DFT results

K5Nb(CN)8 (I-4) by r2SCAN → calculated electronic band gap 1.9 eV
BaCuBr3 (P21/c) by HSE06 → calculated electronic band gap 4.1 eV